Computed values

| formula | system | functional | remark | result |
|---|---|---|---|---|
| amorphous Si3N4 film surface with NH2 and NH site densities of 4.3 and 4.3 nm⁻², respectively | reaction N-[C6H12BO2]* + MoO2Cl2 → N-MoOCl2(O[C6H12BO2])* at a full inhibitor layer of pinacolborane (bound by HBpin + H* → BC6H12O2* + H2; 1.7 per nm²), less one molecule per cell,, in-plane cell area 1.16 nm² | HSE06-D3(BJ)//r²SCAN+rVV10 | not checked against measurements; its edge-sharing tetrahedra may be unusually reactive; one patch of a glass that a learned potential made; the slab has a lower form | transition-state energy (relative to the separated reactants) 0.76 eV; activation barrier (from the adsorbed state) 2.46 eV; reaction energy (from the separated reactants to the adsorbed products) -1.27 eV |
| bare W(110) surface | reaction Hf(NMe2)4 → Hf(NMe2)3* + NMe2* (Hf(NMe2)4 = tetrakis(dimethylamido)hafnium) at a full inhibitor layer of p-toluidine (bound by toluidine → C7H8N* + ½ H2; 2.0 per nm²), in-plane cell area 1.48 nm² | optB88-vdW//r²SCAN+rVV10 | not checked against measurements; an unconfirmed saddle; the inhibitors move aside, over an unknown barrier | transition-state energy (relative to the separated reactants) 1.09 eV; activation barrier (from the adsorbed state) 2.21 eV; shift of the transition-state energy by the inhibitor (inhibited less uninhibited surface, each at its best site) 4.05 eV |
| a-SiO2 slab with 4.1 surface OH per nm² | reaction O-H* + Ru(acac)3 → O-Ru(acac)2* + Hacac (Ru(acac)3 = tris(acetylacetonato)ruthenium) at a full inhibitor layer of acetic acid (bound by AcOH + OH* → C2H3O2* + H2O; 3.4 per nm²), less one molecule per cell,, in-plane cell area 1.45 nm² | rev-vdW-DF2//r²SCAN+rVV10 | not checked against measurements; one patch of a glass that a learned potential made; the slab has a lower form; the top may be a constrained point on the way into the layer | transition-state energy (relative to the separated reactants) 0.74 eV |
| a-HfO2 slab with 6.7 surface OH per nm² | reaction O-H* + Ru(EtCp)2 → O-Ru(EtCp)* + EtCpH (Ru(EtCp)2 = bis(ethylcyclopentadienyl)ruthenium), in-plane cell area 1.19 nm² | rev-vdW-DF2//r²SCAN+rVV10 | r2SCAN+rVV10 missed its lab check on barriers; one patch of a glass that a learned potential made | transition-state energy (relative to the separated reactants) 0.82 eV |
| bare TiN(100) | reaction Ru(chd)(CO)3 → C9H7O3Ru* + H* (by C-H scission, on the surface's metal atoms; Ru(chd)(CO)3 = tricarbonyl(1,3-cyclohexadiene)ruthenium) at a full inhibitor layer of butanethiol (bound by BuSH → C4H9S* + ½ H2; 5.6 per nm²), less one molecule per cell,, 1.78 nm² cell | rev-vdW-DF2//r²SCAN+rVV10 | not checked against measurements; from a constrained structure, not a true saddle; the reference layer relaxed to a lower form | transition-state energy (relative to the separated reactants) 2.88 eV; activation barrier (from the adsorbed state) 3.31 eV; shift of the transition-state energy by the inhibitor (inhibited less uninhibited surface, each at its best site) 2.73 eV |
| bare Ru(0001) | reaction Ru(tmm)(CO)3 → Ru(tmm)(CO)2* + CO* (Ru(tmm)(CO)3 = tricarbonyl(trimethylenemethane)ruthenium) at a full inhibitor layer of isopropanol (bound by iPrOH → C3H7O* + ½ H2; 3.8 per nm²), 1.57 nm² cell | r²SCAN+rVV10 | not checked against measurements; from a constrained structure, not a true saddle; the inhibitors move aside, over an unknown barrier; the top may be a constrained point on the way into the layer | transition-state energy (relative to the separated reactants) 0.53 eV; shift of the transition-state energy by the inhibitor (inhibited less uninhibited surface, each at its best site) 4.47 eV |
| a-Al2O3 slab with 7.2 surface OH per nm² | reaction O-H* + Mo(NMe2)4 → O-Mo(NMe2)3* + HNMe2 (Mo(NMe2)4 = tetrakis(dimethylamido)molybdenum) at a full inhibitor layer of (dimethylamino)trimethylsilane (bound by SiMe3(NMe2) + H* → SiC3H9* + C2H7N; 2.7 per nm²), in-plane cell area 1.11 nm² | r²SCAN+rVV10 | not checked against measurements; one patch of a glass that a learned potential made; the slab has a lower form | transition-state energy (relative to the separated reactants) 1.68 eV; activation barrier (from the adsorbed state) 2.34 eV; shift of the transition-state energy by the inhibitor (inhibited less uninhibited surface, each at its best site) 2.83 eV; reaction energy (from the separated reactants to the adsorbed products) 1.18 eV; reaction energy (from the separated reactants to the separated products) 1.81 eV |
| clean C54-TiSi2(001) surface | reaction RuCpEt(CO)2 → C9H9O2Ru* + H* (by C-H scission; RuCpEt(CO)2 = dicarbonyl(cyclopentadienyl)(ethyl)ruthenium), in-plane cell area 1.57 nm² | rev-vdW-DF2//r²SCAN+rVV10 | r2SCAN+rVV10 missed its lab check on barriers; the slab has a lower form | transition-state energy (relative to the separated reactants) -1.84 eV |
| m-ZrO2(-111) hydroxylated with 4.5 bridging OH nm⁻² | reaction Zr(NMe2)4 → Zr(NMe2)3* + NMe2* (Zr(NMe2)4 = tetrakis(dimethylamido)zirconium) at a full inhibitor layer of bis(dimethylamino)dimethylsilane (bound by SiMe2(NMe2)2 + H* → SiC4H12N* + C2H7N; 2.3 per nm²), in-plane cell area 1.33 nm² | optB88-vdW//r²SCAN+rVV10 | not checked against measurements; from a constrained structure, not a true saddle; the reference layer relaxed to a lower form | transition-state energy (relative to the separated reactants) 4.77 eV; activation barrier (from the adsorbed state) 5.59 eV; shift of the transition-state energy by the inhibitor (inhibited less uninhibited surface, each at its best site) 6.21 eV |
| bare Mo(110) surface | reaction Mo(CO)6 → Mo(CO)5* + CO* at a full inhibitor layer of aniline (bound by aniline → C6H6N* + ½ H2; 2.6 per nm²), in-plane cell area 1.54 nm² | r²SCAN+rVV10 | not checked against measurements | transition-state energy (relative to the separated reactants) 0.83 eV; activation barrier (from the adsorbed state) 1.36 eV; shift of the transition-state energy by the inhibitor (inhibited less uninhibited surface, each at its best site) 6.14 eV; reaction energy (from the separated reactants to the adsorbed products) -0.76 eV |
| bare Cu(111) surface | reaction Hf(NMe2)4 → Hf(NMe2)3* + NMe2* (Hf(NMe2)4 = tetrakis(dimethylamido)hafnium) at a full inhibitor layer of HCOOH (bound by HCOOH → CHO2* + ½ H2; 6.7 per nm²), in-plane cell area 1.48 nm² | r²SCAN+rVV10 | not checked against measurements; a lower path may exist; the inhibitors move aside, over an unknown barrier | transition-state energy (relative to the separated reactants) -0.31 eV; activation barrier (from the adsorbed state) 0.59 eV |